monoclinic HfO₂, Y–Cu defect pair (Y(Hf)–Cuᵢ), charge +1, spin 1/2, about C1 symmetry, nucleus: Hf with 7 O at 2.05 to 2.23 Å and 1 Cu at 2.55 Å, 2.55 Å from the atom with the most spin by PBEsol on HSE06 geometries → net spin on the atom (in its Voronoi cell) -0.005 electrons